DFT results

PBEsol run on Ti5Te6Se2 (C2/m) finished: mean distance from the Ti site to its first shell of neighbours = 2.766 Å